Simulation summary

formula, case, theory, remark, decadic logarithm of the reactive sticking coefficient at 300 °C in the absence of blocking by the layer
surface reaction CH3CH2OH_ads → CH3CH2O_ads + H_ads on Ru(0001) with 2.9 × 10¹⁴ cm⁻² of preadsorbed PF3, surface cell area 1.02 nm², harmonic transition-state theory on RPBE//rev-vdW-DF2, any barrier to entering the layer is left out, -9.9
the reaction H2O* → OH* + H* on Mo(110) precovered with 5.3 Cl per nm², 1.12 nm² cell, harmonic transition-state theory on rev-vdW-DF2, this method missed its lab check on clean surfaces' barriers; any barrier to entering the layer is left out, -3.5
the reaction Ru(C6H6)(chd)* → Ru(chd)* + C6H6* on Al-terminated RuAl(100) precovered with 6.2 CH3 per nm², "1.61 nm² cell, chd: 1,3-cyclohexadiene", harmonic transition-state theory on RPBE//rev-vdW-DF2, "may be too fast, as any rise to the separated fragments isn't counted", -35.9
the reaction (CH3)3CNH2* → CH3C(CH2)(CH3)NH2* + H* on Rh(111) precovered with 1.9 (MeCp) per nm², 1.57 nm² cell, harmonic transition-state theory on optB88-vdW//rev-vdW-DF2, "the same calculation in rev-vdW-DF2 missed its lab check on clean surfaces' barriers; any barrier to entering the layer is left out; may be too fast, as any rise to the separated fragments isn't counted", -0.6
the reaction HCHO* → CH2* + O* on Ir(111) precovered with 1.9 (Cp) per nm², 1.61 nm² cell, harmonic transition-state theory on r2SCAN+rVV10//rev-vdW-DF2, the same calculation in rev-vdW-DF2 missed its lab check on clean surfaces' barriers; the layer has a lower arrangement that the search missed; any barrier to entering the layer is left out, -2.7
the reaction NiCp(NO)* → Ni(Cp)* + NO* on Si-terminated NiSi2(111) precovered with 7.8 H per nm², 1.15 nm² cell, harmonic transition-state theory on RPBE//rev-vdW-DF2, "the layer rearranges into a higher form than its reference, and a lower one may exist; may be too fast, as any rise to the separated fragments isn't counted", -18.9
the reaction Ni(Me-amd)2* → Ni(Me-amd)* + Me-amd* on Al/Ni-terminated NiAl(110) precovered with 5.5 C2H5 per nm², "1.64 nm² cell, Me-amd: N,N'-dimethylacetamidinate", harmonic transition-state theory on RPBE//rev-vdW-DF2, "the barrier may be far too high, as the path may not begin at the reactant's lowest pose; counts from the reactant's rearranged layer; the top may be too high, as its layer is in a higher form than the reactant's; the search may have missed a lower arrangement of the layer; the barrier may be far too high, as the top wasn't joined to the reactant; getting through the layer probably has a higher barrier; no saddle, as the path falls straight to the products; may be too fast, as any rise to the separated fragments isn't counted", -52.3
dissociation of adsorbed SiH3Cl into adsorbed SiH2Cl and H on Co/Si-terminated CoSi(100) with 8.5 preadsorbed Cl atoms per nm², surface cell area 1.17 nm², harmonic transition-state theory on r2SCAN+rVV10//rev-vdW-DF2, the same calculation in rev-vdW-DF2 missed its lab check on clean surfaces' barriers; the surface itself rearranges; the slab's lower magnetic state isn't used, -7.7